Computed values

Q: What does r2SCAN give for ZrTi3O8 (No. 3) (-0.8% [001] uniaxial strain)?
A: The longest distance from O to its first shell of neighbours is 2.211 Å and the mean transverse strain is 0.250 %.

Task: estimate the PBEsol result for LaLi2In (No. 225) (pressurized to 0.5 GPa).
Answer: lowest optical phonon at the zone centre (negative if imaginary) 95.96 cm⁻¹

Q: What does PBEsol give for SnHfO3 (Pm-3m) (at 6 GPa) (remark: without LO-TO splitting)?
A: The highest zone-center phonon frequency is 640 cm⁻¹.

Task: estimate the MEAM (force field) result for Fe2CoNi (Pmma) (+3% biaxial strain in the (010) plane, other dimensions held).
Answer: energy relative to the unstrained cell 25.45 meV/atom and mean in-plane stress, positive in tension 10.75 GPa

Q: What does GFN1-xTB (tight binding) give for GeSi2 (No. 119) (+2% [001] uniaxial strain, lateral dimensions fixed)?
A: The mean electron effective mass is 0.33 electron masses.

Q: What does LDA give for SnS2 (No. 122) (applied [001]–[110] shear of +3.6%)?
A: The calculated band gap is 1.4 eV.
Experimentally, unstrained SnS2 (hexagonal, P-3m1) has a band gap of 2.22 eV (300 K).

Q: What does PBE give for BaPbGe2O6 (No. 123)?
A: The formation energy is -1.6 eV per atom.

Task: estimate the PBEsol result for Ta3VO10 (Pm) (+1.5% biaxial strain in the (100) plane).
Answer: calculated smallest direct gap 1.543 eV

Q: What does HSE06@PBE give for HfSiO4 (No. 65) (pressurized to 3 GPa)?
A: The calculated smallest direct gap is 3.802 eV.

Task: estimate the PBEsol result for HfZr2SnO8 (No. 38).
Answer: lattice constant a 3.557 Å, lattice constant b 7.193 Å, lattice constant c 10.47 Å, density 7.533 g/cm³, mean distance to the nearest neighbour 2.049 Å and shortest distance from Sn to its first shell of neighbours 2.041 Å

Task: estimate the r2SCAN result for RuCoNi2Si8 (No. 10).
Answer: density of states within about 0.4 eV of the Fermi level 0.263 states/eV per atom

Task: estimate the r²SCAN+rVV10 result for Ge2InSbTe5 (P3m1).
Answer: density of states within about 0.2 eV of the Fermi level 0.276 states/eV per atom

Q: What does PBEsol give for ilmenite-type MnGeO3 (No. 148) (pressurized to 20 GPa)?
A: The net magnetic moment is 0.0 μB per atom.

Task: estimate the PBE result for SrBaRu2O6 (No. 225) (pressurized to 8 GPa) (remark: doubtful).
Answer: density of states within about 0.2 eV of the Fermi level 0.489 states/eV per atom

Task: estimate the PBEsol result for SrHfCu8Ge2 (No. 65) (biaxial ε∥ = -1.6%, (010) plane).
Answer: lattice constant a 4.860 Å, lattice constant b 8.776 Å, lattice constant c 8.064 Å, density 8.881 g/cm³, mean distance to the nearest neighbour 2.513 Å and shortest distance from Sr to its first shell of neighbours 2.852 Å

Q: What does LDA give for TaSnSe4 (No. 164) (remark: doubtful: it includes the strain energy of another functional's geometry)?
A: The formation energy is -0.5 eV per atom.

Task: estimate the bond-order (force field) result for Cd3SeTe2 (No. 156) (P3m1-type order, 17% pairs of dissimilar atoms).
Answer: volume 32 Å³ per atom

Q: What does HSE06 give for Si4Ge3Sn (Pm) (-2% biaxial strain in the (001) plane)?
A: The calculated smallest direct gap is 0.451 eV.

Q: What does PET-OMAD-S (machine-learned potential) give for Al6P5N (No. 157)?
A: The elastic constant C44 is 33.00 GPa, the Poisson's ratio (Hill average) is 0.303, the Vickers hardness (empirical estimate) is 6.435 GPa, the longitudinal speed of sound in a polycrystal is 7.769 km/s, the transverse speed of sound in a polycrystal is 4.129 km/s and the elastic Debye temperature is 521.2 K.

Task: estimate the PBEsol result for TaNbP2 (Pmm2).
Answer: volume 16 Å³ per atom

Q: What does PBEsol give for Co3NiGeSi3 (No. 146) ((0001) in-plane biaxial strain of +2%, no out-of-plane cell relaxation)?
A: The density of states within about 0.2 eV of the Fermi level is 0.402 states/eV per atom and the mean in-plane stress, positive in tension is 8.979 GPa.

Q: What does HSE06 give for Ga3CeO4 (No. 38) (pressurized to 15 GPa)?
A: The calculated band gap is 0.0 eV.

Task: estimate the PBEsol result for L12 Fe3Au (remark: doubtful).
Answer: mean Fermi velocity 3.414 10⁵ m/s

Q: What does rVV10 give for ZrSe2 (I41/amd)?
A: The volume is 27 Å³ per atom.

Task: estimate the PBEsol result for wurtzite ZnS (No. 186).
Answer: lattice constant a 3.781 Å, lattice constant c 6.206 Å, density 4.212 g/cm³ and mean distance to the nearest neighbour 2.318 Å
As measured, it has a = 3.823, c = 6.256 Å (wurtzite) and a density of 4.09 g/cm³ (wurtzite 2H, X-ray density).

Q: What does PBEsol give for Y2Sc4InN7 (No. 107)?
A: The lowest optical phonon at the zone centre (negative if imaginary) is 85.44 cm⁻¹.

Task: estimate the PBEsol result for IrCoSi2 (No. 4).
Answer: shortest distance from Ir to its first shell of neighbours 2.393 Å and longest distance from Ir to its first shell of neighbours 2.866 Å

Task: estimate the r2SCAN result for Sn3Si3C2Ge4 (Pmm2) (-1% biaxial strain in the (100) plane).
Answer: density of states within about 0.4 eV of the Fermi level 0.102 states/eV per atom, energy relative to the unstrained cell 2.161 meV/atom and mean in-plane stress, positive in tension -1.635 GPa

Task: estimate the rVV10 result for MnBr2 (No. 12) (biaxial ε∥ = +1.6%, (001) plane) (remark: doubtful).
Answer: hole mass (harmonic mean over directions) 1.339 m_e

Task: estimate the PBEsol result for KRbH2 (P4/mmm).
Answer: hole mass (harmonic mean over directions) 0.437 m_e, shear modulus (Hill average) 11.71 GPa, Young's modulus (Hill average) 28.36 GPa, elastic constant C11 54.99 GPa and elastic constant C12 -3.25 GPa

Q: What does PBEsol give for Pb2ZrRuO6 (P4mm) (at 7.5 GPa) (remark: doubtful)?
A: The largest spin moment on one atom is 0.639 μB.

Q: What does HSE06@PBE give for a sheet of WMoO6 (uniaxial strain of +2% in the sheet plane, transverse to the shortest primitive vector) (remark: doubtful)?
A: The electron affinity is 6.7 eV.